DFT results

LiSbS (space group P2$_{1}$/m), (010) surface, 10.9-Å-thick slab by PBEsol (remark: doubtful: the cells may differ in a second way, such as a distortion that only some of them made, so their differences needn't come from the stated change) => surface energy per unit area 0.50 J/m^2
ordered Cs$_{0.5}$Na$_{0.5}$PbBr$_{3}$ (space group R3), neutral antisite Br on the Pb sublattice (site 1 of 2), 40-site supercell by PBEsol => calculated maximum gap around the Fermi energy 1.661 eV, calculated gap between the highest occupied and lowest unoccupied levels 0.000 eV
infinite-layer SrCuO2 (space group P4/mmm), Au substituting for Cu, 1 in 8 by PBEsol => substitution energy E$_{sub}$ 1.20 eV
Pb$_{2}$HgO$_{2}$Cl$_{2}$ (space group C2/m), two-dimensional structure, 2 ML by rev-vdW-DF2 => E$_{vac}$ − E$_{CBM}$ 3.64 eV
CuCdAlS$_{3}$ (space group Cm), (010) surface, 5.7-Å-thick slab by PBEsol => E$_{vac}$ − E$_{VBM}$ 5.29 eV
BaNbRhO$_{6}$ (space group P312), (11-20) surface, 5.3-Å-thick slab by LDA => largest on-site spin moment 0.000 Bohr magnetons
AgTl$_{2}$CrCl$_{6}$ (space group C2/m), (010) surface, 13.8-Å-thick slab by PBEsol => surface energy per unit area 0.19 J/m^2
NbWSSe3 (space group Pmn21), sheet, 2 layers by rVV10 => energy of cleavage 0.50 J/m^2
Pd$_{5}$Te (space group C2/m) by PET-OMat-S (machine-learned potential) => frequency of the lowest Γ-point optical mode (negative values denote imaginary frequencies) 55.99 1/cm
NiCu$_{2}$Sn$_{4}$ (space group C2/m), (010) surface, 10.3-Å-thick slab by HSE06 => WF 4.43 eV
MnAlSi (space group I4mm) by optPBE-vdW => E$_{f}$ -0.35 eV atom⁻¹
LaInPo2 (space group Amm2), neutral In-on-La antisite, 24-atom cell by r2SCAN+D3(BJ)+SOC => calculated gap between the highest occupied and lowest unoccupied levels 0.000 eV